First-principles data

compound & case & functional & remark & result \\
\hline
silicon–chlorine bond cleavage by NH$_3$ in aqueous media on a halogen-etched silicon surface modeled as a Si(SiH$_3$)$_3$–Cl cluster & 3 further explicit waters, etchant at 1 mol/L, associative path & DLPNO-CCSD(T)/CBS//B3LYP-D4 plus ωB97M-V/SMD solvation & this method missed its lab check; the change with temperature is unreliable; rough, as its top isn't a saddle & per-bond log10 TST rate (rate in s⁻¹) for 1 M etchant at T = 80 °C 4.0 \\
Ge-O bond breaking by HF(aq) in GeO$_2$ modeled as a Ge(OH)$_3$-OGe(OH)$_3$ cluster & 1 further explicit water, etchant at 1 mol/L, associative path & r2SCAN-D4/SMD//B3LYP-D4 & this method missed its lab check; the change with temperature is unreliable & per-bond log10 TST rate (rate in s⁻¹) for 1 M etchant at T = 80 °C 7.7 \\
the aqueous cleavage of the Si-O bond of Si(OSiH3)(CH3)2-OSiH3 (a cluster model of a low-k organosilicate) by F⁻ with NH4⁺ & 3 further explicit waters, etchant at 1 mol/L, its parts already together, associative path & r2SCAN-D4/SMD//B3LYP-D4 & this method missed its lab check; the change with temperature is unreliable & lg(k/s⁻¹) per bond from Eyring theory at 80 °C and c(preassociated etchant) = 1 mol/L 0.0 \\
aqueous cleavage of the Si-H bond of SiH(NH2)2-H (a cluster model of hydrogen-rich nitride or polysilazane) by F⁻ & 3 further explicit waters, etchant at 1 mol/L, associative path & ωB97M-V/C-PCM//B3LYP-D4 & this method missed its lab check; the change with temperature is unreliable & per-bond log10 TST rate (rate in s⁻¹) for 1 M etchant at T = 80 °C -1.0 \\
aqueous cleavage of the Si-H bond of Si-H on the dimer of a nine-atom cage cut from Si(100) and capped with H (a cluster model of silicon) by NH2O⁻ & 3 further explicit waters, etchant at 1 mol/L, associative path & r2SCAN-D4/SMD//B3LYP-D4 & this method missed its lab check; the change with temperature is unreliable & per-bond log10 TST rate (rate in s⁻¹) for 1 M etchant at T = 80 °C 0.7 \\
Hf-O bond breaking by HF(aq) in HfO$_2$ modeled as a HfF$_3$-OHf(OH)$_3$ cluster & 3 further explicit waters, etchant at 1 mol/L, a path on which the metal first binds the new group & r2SCAN-D4/SMD//B3LYP-D4 & this method missed its lab check; the change with temperature is unreliable; the metal has fewer neighbors than in many solids, so may react far more easily than its film; the metal may hold too few waters; ωB97M-V's barriers on metals are below measured ones; forms with a further bridge, which can be much lower, were left out & per-bond log10 TST rate (rate in s⁻¹) for 1 M etchant at T = 80 °C 4.0 \\
the aqueous oxidation of the Ga-As bond of Ga(OH)2(H2O)-AsH2 (a cluster model of GaAs) by H2O2 & 3 further explicit waters, etchant at 1 mol/L, multistep oxidation & PBE0-D3(BJ)/SMD//B3LYP-D4 & this method missed its lab check; B3LYP-D4 and ωB97M-V disagree, so the saddle may be misplaced; the metal has fewer neighbors than in many solids, so may react far more easily than its film; the metal may hold too few waters; ωB97M-V's barriers on metals are below measured ones & per-bond log10 TST rate (rate in s⁻¹) for 1 M etchant at T = 25 °C -5.2 \\
Si(C$_2$H$_5$)(CH$_3$)$_2$-OSiH$_3$ (cluster model of a silylated oxide or low-k film) undergoing Si-O bond cleavage by HF in water & 3 further explicit waters, etchant at 1 mol/L, direct path with no adduct & PBE0-D3(BJ)/SMD//B3LYP-D4 & this method missed its lab check; the change with temperature is unreliable & per-bond log10 TST rate (rate in s⁻¹) for 1 M etchant at T = 80 °C -5.0 \\